Computed values

Task: estimate the DFT-LDA result for zinc-blende SiGe (110) (space group F-43m, cubic) (4.0 Å film, hydrogen-capped).
Answer: ionization potential 5.14 eV

Q: What does r2SCAN meta-GGA give for monoclinic yttrium scandium tantalum oxide YScTa2O8 (space group P2, monoclinic) (remark: doubtful: it includes the strain energy of another functional's geometry)?
A: The formation energy is -3.50 eV/atom.

Task: estimate the DFT (PBEsol) result for monoclinic lanthanum yttrium oxide LaY3O6 (010) (space group Cm, monoclinic) (7.3 Å film).
Answer: electron affinity 1.35 eV

Task: estimate the DFT (PBEsol) result for Ga2AlPAs2 (space group C2).
Answer: volume 21.9 Å³/atom